InGaAs2, primary knock-on arsenic atom, CuAu-ordered zinc blende, struck atom bonded to 2 Ga and 2 In, 144-atom supercell at 0 K, kick along [1 -0.03 0.14], 47° off the nearest bond, aimed 1.8 Å wide of the Ga atom 4.5 Å ahead, single trajectory following a 11.9 eV recoil | r2SCAN molecular dynamics | number of vacant As sites left 1 | number of vacant Ga sites left 0.00 | number of vacant In sites left 0.00 | number of atoms left out of place (interstitial, shifted or on another element's site) 2 | number of atoms that took a like atom's site 0.00 | final distance of the struck atom from its site 3.6 Å